DFT results

formula, space group, system, functional, remark, result, expt.
PtTe5, P-3m1, (01-13) face, DFT-r2SCAN, -, surface formation energy 0.22 J/m^2, -
GdPt2Si2, P4/nmm, (112) face, r2SCAN+rVV10, -, surface formation energy 1.58 J/m^2, -
SbSe3Te, P-1, -, r2SCAN+rVV10, -, atomic volume 31.4 Å³/atom, -
Bi2Se5Sr2, P-3m1, -, r2SCAN+rVV10, -, "lattice thermal conductivity κa at room temperature from r2SCAN BTE calculations 2.57 W m-1 K-1; BTE-calculated b-direction phonon thermal conductivity κph at room temperature in r2SCAN 2.57 W m-1 K-1; κL along c at room temperature (r2SCAN-BTE) 0.75 W m-1 K-1; phonon mean free path at which the normalized cumulative κL reaches 0.5 (BTE with r2SCAN, T = 300 K) 15.4 nm; average LTC at room temperature excluding isotope scattering, from r2SCAN Boltzmann transport calculations 1.98 W m-1 K-1; proportion of heat-carrying phonon scattering due to four-phonon interactions in an r2SCAN BTE calculation at room temperature 8.0 %", -
LaPRh3, I4mm, -, DFT-r2SCAN, -, atomic volume 17.3 Å³/atom, -
antiperovskite Mn4N, Pm-3m, -, DFT-r2SCAN, -, total magnetic moment per atom 1.16 μB per atom, "saturation moment per atom = 0.228 μB (ε, 77 K, magnetic measurement)"
Ag2CdSnSe2S2, C2, -, HSE06+D3, -, E_f -0.40 eV atom⁻¹, -
AgCuInGaTe4, I-4, -, r2SCAN+rVV10, -, "lattice thermal conductivity κa at room temperature from r2SCAN BTE calculations 3.67 W m-1 K-1; BTE-calculated b-direction phonon thermal conductivity κph at room temperature in r2SCAN 3.67 W m-1 K-1; κL along c at room temperature (r2SCAN-BTE) 3.35 W m-1 K-1; phonon mean free path at which the normalized cumulative κL reaches 0.5 (BTE with r2SCAN, T = 300 K) 128.8 nm; average LTC at room temperature excluding isotope scattering, from r2SCAN Boltzmann transport calculations 3.59 W m-1 K-1; proportion of heat-carrying phonon scattering due to four-phonon interactions in an r2SCAN BTE calculation at room temperature 20.5 %", -
La2Cu2Al, Immm, -, DFT-r2SCAN, -, E_f -0.29 eV atom⁻¹, -
ErCu2Ga2, I4/mmm, spin-orbit: if heavy, DFT-r2SCAN, -, "r2SCAN electron-phonon resistivity at room temperature in the lowest-resistivity direction, including any SOC correction 13.21 uOhm cm; resistivity anisotropy ρ_max/ρ_min (r2SCAN, with any spin-orbit correction) 1.44; r2SCAN Ziman electron-phonon resistivity at 77 K, SOC-corrected where applicable 3.40 uOhm cm; phonon-limited TCR at room temperature 0.347 % per K; electron transport relaxation time τtr at room temperature (Drude model, r2SCAN, incl. any SOC correction) 7.1 fs; Drude plasma frequency from r2SCAN, SOC-corrected where applicable 6.45 eV", -
3R-niobium disulfide, R3m, -, rev-vdW-DF2, -, total magnetic moment per atom 0.00 μB per atom, -
SeY2, R-3m, -, DFT-r2SCAN, -, E_f -1.29 eV atom⁻¹, -
ErCoC, P42/mmc, "wavelength: 633, thickness: 10", "PBEsol, for the best-conducting or the mean polarisation", above a zero of ε1 at 1.71 eV that is too damped to count, energy ħω_pl of the lowest plasma resonance (highest-conductivity or mean polarisation) 16.88 eV, -
Mg4N4Zr, P-1, -, r2SCAN+rVV10, -, ρ 3.55 g/cm3; formation energy with respect to competing phases 124 meV/atom; E_coh per atom 4.76 eV atom⁻¹, -
HfReTa, Imma, (013) face, DFT-r2SCAN, -, E_vac − EF 3.99 eV, -
Ca2Cu3, Cmcm, -, DFT-r2SCAN, -, shear elastic modulus 22 GPa; Young's modulus E 57 GPa, -